crystal, symmetry, system, functional, remark, theoretical band-gap energy [eV]
tetragonal AlLaCaO4, I4mm, -, HSEsol, -, 4.5
monoclinic NbLaBa2O6, C2/m, -, HSE06 hybrid DFT, -, 4.6
monoclinic Ag2Ba2Se3, C2/m, -, r2SCAN+rVV10, -, 1.5
orthorhombic Al18Ni12Er6N, Cmmm, treated as non-magnetic, r2SCAN meta-GGA, 4f levels left out, 0.0